DFT results

When LaNi3PtAl6 (space group Amm2) is calculated with SevenNet-0 (machine-learned potential), the bulk modulus is 130 GPa. When LiNbTe2 (space group P63/mmc) is calculated with HSE06 hybrid DFT, the calculated band gap is 0.9 eV. When SnPb14Si (space group R3m) is calculated with PET-MAD-S 1.6 (machine-learned potential), the bulk modulus is 33 GPa. We ran r2SCAN meta-GGA on Ba3AsClBr2 (space group P4/mmm) (in the Sr3AsClBr2 lattice) and found that its shear modulus (Hill average) is 19.56 GPa, its Young's modulus (Hill average) is 52.69 GPa, its elastic constant C11 is 143.1 GPa, its elastic constant C12 is 16.32 GPa and its elastic constant C13 is 14.76 GPa. We ran r2SCAN meta-GGA on La2CoAuC (space group P4/mmm) and found that its formation energy is -0.5 eV/atom. When Co6TiSi4 (space group P-6m2) (at 4 GPa) is calculated with TASK, the calculated band gap is 0.0 eV. We ran rVV10 on Ge3Cl2Br4 (space group P-3m1) and found that its formation energy is -0.9 eV/atom. We ran GGA-PBEsol on BaPtPb3 (space group I4mm) and found that its lowest optical phonon at the zone centre (negative if imaginary) is 38.98 cm⁻¹. When Ni4Rh5Zn (space group P4/mmm) is calculated with TASK, the density of states within about 0.2 eV of the Fermi level is 1.358 states/eV per atom. We ran AM05 on Ta3Pt2 (space group I4/mmm) (remark: doubtful: it includes the strain energy of another functional's geometry) and found that its formation energy is -0.5 eV/atom. When C16H24B2P2 (space group P-1) (external pressure of 0.5 GPa) is calculated with HSE06+D3(BJ), the calculated band gap is 4.9 eV. We ran PET-OMat-S (machine-learned potential) on Hg2Be2S3Te (space group P4mm) and found that its volume is 21 Å³/atom. We ran r2SCAN+rVV10 on ZrTi3Te8 (space group R-3m) and found that its volume is 29 Å³/atom. When Gd2BiO2 (space group I4/mmm) (biaxial ε_∥ = -2%, (001) plane) is calculated with HSE06 hybrid DFT, the density of states within about 0.2 eV of the Fermi level is 0.101 states/eV per atom, the spin polarisation near the Fermi level is -1.32 %, the largest spin moment on one atom is 6.926 μB, the energy relative to the unstrained cell is 9.695 meV/atom and the mean in-plane stress, positive in tension is -3.854 GPa. When MgIrSn2 (space group Cmcm) (-3% uniaxial strain along [001]) is calculated with MS-PBEl, the density of states within about 0.2 eV of the Fermi level is 0.289 states/eV per atom. When ScAsS (space group P4/nmm) is calculated with GGA-PBEsol, the elastic constant C44 is 26.97 GPa, the Poisson's ratio (Hill average) is 0.280, the longitudinal speed of sound in a polycrystal is 6.031 km/s, the transverse speed of sound in a polycrystal is 3.331 km/s and the elastic Debye temperature is 424.7 K.